r2SCAN run on InGaZnO4 with an amorphous structure, O atom (bonded to 1 In, 2 Ga and 1 Zn; 3.75 Å from the defect) at an O vacancy (charge +2; the missing O was bonded to 1 In, 1 Ga and 1 Zn; nearest metals In at 2.1 Å, Zn at 2.2 Å, Ga at 2.4 Å, Zn at 2.9 Å and Zn at 3.0 Å) (remark: not checked against measurements; a learned potential made the glass; without the cell's charged background, about 0.2 eV higher per unit of positive charge; with the core hole its sign may differ) finished: initial-state oxygen 1s core-electron binding energy minus its mean value in the film without defects = -0.14 eV, initial-state ΔBE(O 1s) vs. the same atom without the defect = 0.11 eV